{"formula": "SmRe4Si2", "sg": "P42/mnm", "xc": "r2SCAN", "average volume per atom [Å^3/atom]": 16}
{"formula": "ScPd6Cu", "sg": "Fm-3m", "xc": "r2SCAN", "3d orbital population per Sc atom (occupied states)": 1.7, "mean energy of the filled scandium 3d states measured from the Fermi level [eV]": -3.09, "4d orbital population per Pd atom (occupied states)": 9.4, "mean energy of the filled palladium 4d states measured from the Fermi level [eV]": -2.72, "3d orbital population per Cu atom (occupied states)": 9.7, "mean energy of the filled copper 3d states measured from the Fermi level [eV]": -2.18}